DFT results

We ran MACE-MPA-0 (machine-learned potential) on PtPdRuTi (space group Pmmm, No. 47) and found that its bulk modulus is 217 GPa. When BiLaNa2TeS3 (space group Pm, No. 6) is calculated with PBEsol, the bulk modulus is 38 GPa. We ran SevenNet-0 (machine-learned potential) on BaCuZnIn (space group R3m) and found that its bulk modulus is 37 GPa. We ran PET-OMAD-S (machine-learned potential) on Ga4ScZr2HfSb4 (space group Imm2, No. 44) and found that its bulk modulus is 84 GPa.